optB88-vdW predicts that Ag substituting for Po in Hg2PoTe (P4/mmm) (1 in 8) has a N(E) within ~0.4 eV of E_F of 0.526 states/eV per atom.
PBEsol+DMFT gives the (1 0 0) surface of orthorhombic Ni₂AuZn (Pmmn) (thickness t = 4.2 Å) a largest local d moment surviving at long times in the paramagnet of 0.422 μ_B, a largest instantaneous d-electron local moment of 0.991 μ_B and a quasiparticle mass enhancement of 2.828.
DFT-r2SCAN predicts that Sb3TeSe (P2/m) has a mean nearest-neighbour (NN) distance of tellurium for a coordination number of 6 of 3.238 angstrom and a mean nearest-neighbour (NN) distance of selenium for a coordination number of 6 of 3.232 angstrom.
DFT-PBEsol predicts that the neutral Ga vacancy (site 2 of 6) in trigonal Ga₆As₅Sb (P3m1) (36-atom simulation cell) has an average outward relaxation of the first-neighbor shell around the defect of -0.271 angstrom and a maximum displacement of a host atom from its unrelaxed position of 0.342 angstrom.
DFT-PBEsol predicts that monoclinic Sc₆TeS₄ (C2/m) has a N(E) within ~0.4 eV of E_F of 0.572 states/eV per atom, an isotropic shear modulus μ (Hill approximation) of 48.33 GPa, an E_VRH of 122.9 GPa, a Γ-point frequency of the computational cell's topmost phonon branch of 350.1 cm⁻¹, an isotropic Poisson ratio (VRH) of 0.272 and a polycrystalline longitudinal sound velocity of 6.120 km s⁻¹.
DFT-PBEsol gives the (112̄0) surface of trigonal Cd₃STe₂ (P3m1) (thickness t = 8.9 Å) a conduction band minimum below the vacuum level of 4.1 eV.
HISS+SOC predicts that tetragonal MgLa₂N₂ (I4/mmm) has a N(E) within ~0.2 eV of E_F of 0.263 states/eV per atom.
PET-OMAD-S (machine-learned potential) predicts that monoclinic ordered Cd₀.₈Zn₀.₂S₀.₆Se₀.₄ (Cm) has a formation energy per atom of -0.6 eV per atom.